DFT results

Crystal & System & Theory & Change in potential energy ΔU at t = 5.96 fs [eV] & Change in potential energy ΔU at t = 12.88 fs [eV] & Change in potential energy ΔU at t = 21.25 fs [eV] & Change in potential energy ΔU at t = 30.25 fs [eV] & Change in potential energy ΔU at t = 42.25 fs [eV] & Change in potential energy ΔU at t = 57.25 fs [eV] \\
\hline
initially bare Si(100), with buckled dimers (p(2×2)), then modified (added HF: 6.8 per nm²) & recoil ejection of F from the surface, kick along the outward normal to the F atom, which has 1 F-Si bond to the surface and is outermost, 1.18 nm² cell at 0 K, one trajectory after a recoil of 8.629 eV & r2SCAN molecular dynamics & 1.64 & 3.50 & 4.83 & 5.71 & 6.45 & 6.91 \\